Computed values

1. AuTa2C (#194): r2SCAN main component Vzz of the EFG tensor at Au -42.6 ×10²¹ V/m², quadrupole asymmetry parameter for gold 0.00